Hf2Ni3CuGa2 in P3m1, #156, uniaxial [0001] strain of +1.5% / TASK / density of states within about 0.2 eV of the Fermi level: 0.330 states/eV per atom